## cleavage of adsorbed CH3CH2CH3 into adsorbed CH3CHCH3 and one H adatom on the Si-terminated (021) face of TiSi2 in the C49 structure (lattice constants ordered a < c < b)
rev-vdW-DF2 results
C–H distance in the transition state, breaking bond: 1.65 Å
ν_imag of the transition state (magnitude, slab frozen): 1094 cm-1
net adsorbate charge at the transition state from Bader analysis: -0.41 e
change in forward activation energy on including zero-point energy: -0.17 eV

## HfSiO4 (No. 141), N_O center, charge +2, spin 1/2, about C1 symmetry, nucleus: Si with 4 O at 1.60 to 1.77 Å, 2.57 Å from the atom with the most spin
DD-PBE0 on HSE06 geometries results
remark: a lower, rearranged state exists
net spin within the atom's Voronoi cell: 0.010 electrons

## methyl-terminated amorphous SiO2 (model SiOCH, 2.8 Si-CH3 nm⁻² and 1.4 OH nm⁻²) with MoO2Br2 chemisorbed via O-H* + MoO2Br2 → O-MoO2Br* + HBr, H2 adsorbed, 1.45 nm² surface unit cell
transition-state theory on ωB97M-V//r²SCAN+rVV10 results
remark: not checked against measurements; one patch of a glass that a learned potential made; the slab may have a lower form
log10 of the rate coefficient for molecular desorption in s⁻¹ at 150 °C: 12.5
log10 of the rate coefficient for molecular desorption in s⁻¹ at 250 °C: 12.5
log10 of the rate coefficient for molecular desorption in s⁻¹ at 350 °C: 12.4
log10 of the rate coefficient for molecular desorption in s⁻¹ at 450 °C: 12.4

## Al/Mo co-doped tetragonal ZrO2 (P42/nmc) with 12.5% Al and 6.25% Mo on the cation sites, cell and ions relaxed to zero stress, single Zr26Al4Mo2O64 SQS cell
r²SCAN+rVV10 results
remark: the tetragonal cell is distorted, and is tetragonal only on average
average QTAIM atomic charge of Al: 2.59 e
average QTAIM atomic charge of Zr: 2.69 e
average QTAIM atomic charge of Mo: 2.85 e
average QTAIM atomic charge of O: -1.34 e

## Si, H_i–Pt_Si complex, charge 0, spin 1/2, about Cs symmetry, nucleus: Si with 3 Si at 2.35 to 2.37 Å and 1 Pt at 2.38 Å, 2.38 Å from the atom with the most spin
PBEsol on HSE06 geometries results
net spin within the atom's Voronoi cell: 0.020 electrons

## transition structure for gas-phase silyl-group transfer between MoBr4 and SiH4 to form Mo(SiH3)Br3 and HBr, triplet pathway
ωB97X-D3(BJ) results
length of the developing hydrogen–bromine bond: 1.65 Å
H–Br Mayer bond order (forming bond): 0.47

## polar orthorhombic HfO2 (space group Pca2_1) with 6.25% of the cations replaced by La and 3.12% of the anions replaced by F, unstressed, one Hf30La2O62F2 SQS, +P to −P along the lowest unconstrained path located, 32 f.u. switched
r2SCAN meta-GGA results
remark: not checked against measurements
energy barrier for polarization reversal: 56.8 meV per formula unit

## gaseous Ta(NMe2)⁻, quartet, anion of: (dimethylamido)tantalum
r²SCAN-D4//ωB97X-D3(BJ) results
remark: the doublet is spin-contaminated, so the true gap may differ much
relative electronic energy of the doublet state (quartet = 0): 0.34 eV

## YAG (Y3Al5O12) (No. 230), Ti_Y center
r²SCAN with HSE06 band edges results
remark: this method missed its lab check
upper limit of the stable charge-state range: 1 e
minimum stable charge q_min: -1 e

## bare Ru(0001), reaction [C6H5N]H* + SiH(NMe2)3 → [C6H5N]SiH(NMe2)2* + HNMe2 (SiH(NMe2)3 = tris(dimethylamino)silane) at a full inhibitor layer of aniline (bound by aniline → C6H6N* + ½ H2; 1.9 per nm²), 1.57 nm² cell, gas at 10 Pa
transition-state theory on r²SCAN+rVV10 results
remark: not checked against measurements; with estimated vibrations
log10 of the first-order pre-exponential factor for reaction of the adsorbed species in s⁻¹ at 250 °C: 10.4
log10 of the first-order rate constant for reaction of the adsorbed species, in s⁻¹, at 250 °C: 0.9

## Mg-doped rutile TiO2 with 1 Mg replacing Ti and 1 O vacancy per 8 formula units, (110) film with in-plane lattice fixed to RuO2, most favorable arrangement found, P1 symmetry, a ≤ b in the ideal rutile frame, one domain, fixed-cell response at 0 K
DFT-LDA results
remark: the same calculation in r2SCAN+rVV10 missed its lab check; for one orientation of the dopants; the cell is polar, so this may be a frozen ferroelectric's response; undoped rutile TiO2 comes out much too soft
average total (electronic + ionic) dielectric constant: 99.1
static ε_r perpendicular to the film surface: 82.0
static ε_r (E ∥ a): 76.5
static permittivity in the b direction: 77.1
static dielectric tensor component ε_cc: 144

## wurtzite-structure GaN with 33.3% of its cation sites occupied by Gd, film orientation (0001), +1% biaxial strain, Ga32Gd16N48 simulation cell, one quasi-random structure
r²SCAN+rVV10 results
cell volume normalized per cation site: 27.13 Å³
axial ratio c/a: 1.541
mean dimensionless internal parameter, u: 0.3920
σ_in-plane, mean (+ tensile, − compressive): 2.2 GPa

## InGaZnO4 (amorphous, low density, 5.53 g/cm³), Ga atom (bonded to 5 O; 3.74 Å from the defect) at an O vacancy (charge 0; the missing O was bonded to 2 In and 1 Ga; nearest metals Ga at 1.2 Å, In at 1.8 Å, In at 2.6 Å, Ga at 3.3 Å and Zn at 3.6 Å)
LAK on r²SCAN geometries results
remark: such values missed their lab check; a learned potential made the glass; the sign means little, as η is near 1
C_Q (e²qQ/h) of ⁷¹Ga: 7.4 MHz

## non-polar orthorhombic HfO2 (space group Pbcn) doped with 6.25 cat.% Cd and charge-balanced by oxygen vacancies on 3.12% of oxygen sites, cell and ions relaxed to zero stress, single Hf30Cd2O62 SQS cell
r2SCAN meta-GGA results
remark: not checked against measurements
calculated band-gap energy (counting any defect levels): 3.52 eV

## gas-phase electron-impact dissociative ionization e + GeF(OH)2 → GeF(OH)⁺ + OH + 2e
ωB97M-V//ωB97X-D3(BJ) results
remark: not checked against measurements
0 K thermochemical threshold energy: 12.47 eV

## gas-phase dissociative ionization e⁻ + Ga(iPr) → Ga⁺ + iPr + 2 e⁻
PBE0-D3(BJ)//ωB97X-D3(BJ) results
remark: not checked against measurements
0 K thermochemical threshold energy: 8.17 eV